First-principles data

ordered SrSe$_{1.5}$S$_{1.5}$ (No. 1) | r2SCAN+D3(BJ)-ATM (remark: doubtful: it includes the strain energy of another functional's geometry) | energy of mixing from SrSe3 and SrS3 in the Pc structure 0.653 meV/atom
Sr2SeS5 (P1) | DFT-HSE06 (remark: doubtful: it includes the strain energy of another functional's geometry) | energy of mixing from SrSe3 and SrS3 in the Pc structure 0.389 meV/atom